Compound; Symmetry; Case; Theory; Remark; Result
FrInS2; C2/c; -; PBEsol; without LO-TO splitting; highest phonon wavenumber at q = 0 (without LO–TO splitting) 337 cm⁻¹
Mn3 Si4; I4/mmm, #139; -; r²SCAN-L; -; E_f -0.2 eV/atom
HfPt3S6Se2; P3m1; -; r²SCAN+D3(BJ); -; "volumetric mass density 7.603 g cm⁻³; avg. NN distance r_NN 2.450 Å; a 3.607 Å; cell length c 21.59 Å; average distance from the Hf site to its 6 nearest neighbors 2.535 Å"
LiGaSeS; I212121; -0.75% biaxial strain in the (001) plane; PBEsol; without LO-TO splitting; highest phonon wavenumber at q = 0 (without LO–TO splitting) 381 cm⁻¹